Crystal & System & Functional & Remark & Result \\
\hline
a-InGaZnO$_4$ model prepared by cooling at 3 K/ps & O atom (bonded to 2 In and 1 Ga; 2.68 Å from the defect) at interstitial H (charge -1; as a hydroxyl; nearest metals Ga at 2.4 Å, Zn at 2.6 Å, Ga at 2.6 Å, In at 2.7 Å and In at 2.9 Å) & HSE06 on r2SCAN geometries & such values missed their lab check; a learned potential made the glass; metals trap two of the electrons, and in HSE06 such forms are almost never as stable as charge +1; includes a lasting rearrangement of the glass & quadrupole coupling C_Q of ¹⁷O 5.49 MHz \\
amorphous oxide with a metal composition of In:Ga:Zn = 4:2:3 & O atom (bonded to 3 In and 1 Zn; to 2 In and 1 Zn without the defect; 2.99 Å from the defect) at an O vacancy (charge +2; the missing O was bonded to 1 In, 1 Ga and 2 Zn; nearest metals Zn at 2.1 Å, In at 2.5 Å, Ga at 2.6 Å, Zn at 2.7 Å and Zn at 3.5 Å) & HSE06 on r2SCAN geometries & such values missed their lab check; a learned potential made the glass; includes a lasting rearrangement of the glass & quadrupole coupling C_Q of ¹⁷O 2.59 MHz \\
Ga$_2$O$_3$ in the amorphous phase & O atom (bonded to 3 Ga; 2.90 Å from the defect) at an O vacancy holding one H (charge -1; as H on metal; the missing O was bonded to 3 Ga; nearest metals Ga at 1.6 Å, Ga at 1.9 Å, Ga at 2.4 Å, Ga at 3.2 Å and Ga at 3.5 Å) & LAK on r2SCAN geometries & such values missed their lab check; a learned potential made the glass; metals trap two of the electrons, and in HSE06 such forms are almost never as stable as charge +1 & quadrupole coupling C_Q of ¹⁷O 3.60 MHz \\
amorphous oxide with a metal composition of In:Ga:Zn = 2:2:1 & O atom (bonded to 1 Ga and 2 Zn at 1.86 to 1.97 Å), pristine, quenched model 5 & HSE06 on r2SCAN geometries & such values missed their lab check; a learned potential made the glass & quadrupole coupling C_Q of ¹⁷O 3.01 MHz \\
amorphous gallium zinc oxide with an atomic Ga:Zn ratio of 1:1 & O atom (bonded to 2 Ga and 1 Zn; 3.07 Å from the defect) at interstitial H (charge +1; as a hydroxyl; nearest metals Ga at 2.2 Å, Zn at 2.4 Å, Zn at 2.5 Å, Zn at 2.6 Å and Ga at 2.7 Å) & r2SCAN & such values missed their lab check; a learned potential made the glass & quadrupole coupling C_Q of ¹⁷O 5.36 MHz; field-gradient asymmetry η 0.44 \\
amorphous oxide with a metal composition of In:Ga:Zn = 1:3:6 & O atom (bonded to 2 Ga and 1 Zn at 1.84 to 1.94 Å), pristine, quenched model 3 & r2SCAN & such values missed their lab check; a learned potential made the glass & quadrupole coupling C_Q of ¹⁷O 5.57 MHz; field-gradient asymmetry η 0.05 \\
amorphous oxide with a metal composition of In:Ga:Zn = 1:1:4 & O atom (bonded to 4 Zn; to 3 Zn without the defect; 3.91 Å from the defect) at an O vacancy holding one H (charge -1; as H on metal; the missing O was bonded to 4 Zn; nearest metals Zn at 1.1 Å, Zn at 1.6 Å, Zn at 2.2 Å, Zn at 3.2 Å and Zn at 3.3 Å) & LAK on r2SCAN geometries & such values missed their lab check; a learned potential made the glass; metals trap two of the electrons, and in HSE06 such forms are almost never as stable as charge +1; includes a lasting rearrangement of the glass & quadrupole coupling C_Q of ¹⁷O 1.25 MHz \\
amorphous Ga-Zn oxide (Ga:Zn = 1:5) & O atom (bonded to 1 Ga and 3 Zn; 3.68 Å from the defect) at interstitial H (charge -1; as a hydroxyl; nearest metals Zn at 2.5 Å, Zn at 2.6 Å, Zn at 2.7 Å, Zn at 3.0 Å and Zn at 3.0 Å) & LAK on r2SCAN geometries & such values missed their lab check; a learned potential made the glass; it may ionize in a larger cell; metals trap two of the electrons, and in HSE06 such forms are almost never as stable as charge +1 & quadrupole coupling C_Q of ¹⁷O -2.61 MHz \\